Computed values

Compound & Space group & Case & Method & Remark & Result \\
\hline
InGa$_7$Te$_2$Se$_6$ & #156 & +2.4% (0001) biaxial strain & PET-OMat-S+D3(BJ) (machine-learned potential) & - & strain energy 8.334 meV atom⁻¹; mean in-plane stress σ$_∥$ (positive = tensile) 2.040 GPa \\
scheelite-type BaWO4 & I41/a & +6.75% shear strain between [001] and [110] & r2SCAN & - & strain energy 6.815 meV atom⁻¹; shear stress component 1.887 GPa \\
Nb$_2$Co$_3$Al & #123 & +4.5% (110) biaxial strain & MACE-MPA-0 (machine-learned potential) & - & strain energy 41.69 meV atom⁻¹; mean in-plane stress σ$_∥$ (positive = tensile) 9.595 GPa \\
TaPd & #129 & +3% (001) biaxial strain, out-of-plane dimension fixed & EAM (force field) & doubtful: it relaxed to a cell whose proportions differ from the given one's by over 8% & strain energy 31.47 meV atom⁻¹; mean in-plane stress σ$_∥$ (positive = tensile) 9.306 GPa \\